Calculated properties

When MgCuZn2 (I-4m2, tetragonal) is calculated with hybrid DFT (HSE06), the N(E) within ~0.2 eV of EF is 0.202 states/eV per atom and the mean Fermi speed is 12.91 10⁵ m/s.
We ran hybrid DFT (HSE06) on TaTe2 (R3m, rhombohedral) and found that its N(E) within ~0.2 eV of EF is 0.717 states/eV per atom and its mean Fermi speed is 3.274 10⁵ m/s.
We ran MS0 on MoP2 (C2/m, monoclinic) and found that its N(E) within ~0.2 eV of EF is 0.193 states/eV per atom.
We ran SCAN+rVV10 on CdRhPdZn (F-43m, cubic) and found that its N(E) within ~0.2 eV of EF is 0.236 states/eV per atom and its mean Fermi speed is 7.714 10⁵ m/s.